First-principles data

TiAl2SrO6 (space group R32), P = 5 GPa | r2SCAN | ΔV/V -2.701 %
SnMgSeTe (space group P-6m2), P = 0.5 GPa | r2SCAN+rVV10 | ΔV/V -1.758 %
Cs2Ge2Cl3Br3 (space group P-4m2), at 0.5 GPa | PBE | ΔV/V -1.896 %
Cu2Mg3O4Cl2 (space group I4/mmm), P = 3 GPa | r2SCAN | ΔV/V -9.491 %
B6P (boron subphosphide) (space group R-3m), P = 1.5 GPa | PBE | ΔV/V -0.743 %
AuKSeO6 (space group P312), P = 8 GPa | PBE | ΔV/V -12.41 %
MgSnCd2O4 (space group P4mm), P = 5 GPa | PBE | ΔV/V -10.01 %
ZnSn3O4 (space group P4mm), at 3 GPa | PBE+D3(BJ) | ΔV/V -7.825 %
NiTi2HfSi4 (space group Pm), P = 15 GPa | PBEsol | ΔV/V -9.816 %
SnCdSSe (space group P4/mmm), P = 4 GPa | PBE | ΔV/V -5.888 %
ZnPbSe2 (space group P-6m2), P = 2 GPa | rev-vdW-DF2 | ΔV/V -7.745 %
α-Si3N4 (space group P31c), at 1.5 GPa | PBE | ΔV/V -0.672 %
ordered In0.5Ga0.5Sb (space group P3m1), P = 0.5 GPa | PBE | ΔV/V -1.223 %
hcp zinc metal (space group P6_3/mmc), P = 5 GPa | r2SCAN | ΔV/V -5.883 %
IrCu2Al (space group R3m), at 2.5 GPa | r2SCAN | ΔV/V -1.224 %
AlIn2N3 (space group P-3m1), P = 4 GPa | PBE | ΔV/V -2.049 %
Ge2ScGaS5 (space group P3m1), at 6 GPa | rev-vdW-DF2 | ΔV/V -8.704 %
NbZr2HfO8 (space group R-3m), P = 2.5 GPa | PBEsol | ΔV/V -0.920 %
high-temperature hexagonal caesium copper trichloride, P = 1 GPa | PBE | ΔV/V -5.762 %
ZrPbO2Se (space group P4/mmm), P = 7.5 GPa | PBEsol | ΔV/V -6.067 %
Ti2SnSrO6 (space group P4/mmm), P = 4 GPa | PBEsol | ΔV/V -1.998 %
NbYSe2Te2 (space group P-6m2), P = 4 GPa | r2SCAN+D3(BJ) | ΔV/V -8.051 %
AlGaBN3 (space group P3m1), P = 12 GPa | PBE | ΔV/V -4.994 %
ReMoSe4 (space group P-6m2), P = 3 GPa | rev-vdW-DF2 | ΔV/V -5.750 %
SnRu2PbO6 (space group P4/mmm), P = 4 GPa | LDA | ΔV/V -1.732 %
GaAu2Gd2P (space group P-6m2), P = 2 GPa | PBEsol | ΔV/V -2.121 %
In2GaAlP4 (space group R3m), at 3 GPa | r2SCAN | ΔV/V -3.534 %
AlBN2 (space group P3m1), P = 1.5 GPa | PBE+D3(BJ) | ΔV/V -4.085 %
SnSi4C3Ge2 (space group R3m), P = 4 GPa | LDA | ΔV/V -2.935 %
MoWN (space group R3m), P = 4.5 GPa | PBEsol | ΔV/V -1.237 %
SnCo2CaO6 (space group R32), P = 9 GPa | PBEsol | ΔV/V -4.109 %
KSc2CuO4 (space group C2/m), at 2 GPa | PBEsol | ΔV/V -2.579 %